First-principles data

Compound & Theory & Remark & Result \\
\hline
vacant O site in amorphous In–Ga oxide (In:Ga = 2:1) & HSE06 (relaxed in HSE06) & a learned potential made the glass; not checked against measurements & standard deviation over samples of the long-range migration barrier from the deepest site (charge +2) 0.18 eV \\
vacant O site in amorphous In–Zn oxide (In:Zn = 2:1) & HISS & a learned potential made the glass; not checked against measurements & standard deviation over samples of the long-range migration barrier from the deepest site (charge +2) 0.22 eV \\
interstitial H in amorphous In2O3 & HISS & a learned potential made the glass; the activation energy is too high, to judge by measurements & standard deviation over samples of the long-range migration barrier from the deepest site (charge +1) 0.14 eV \\
O-site vacancy in amorphous quaternary In–Ga–Zn–O, In:Ga:Zn = 5:1:3 & HSE06 (relaxed in HSE06) & a learned potential made the glass; not checked against measurements & standard deviation over samples of the long-range migration barrier from the deepest site (charge +2) 0.19 eV \\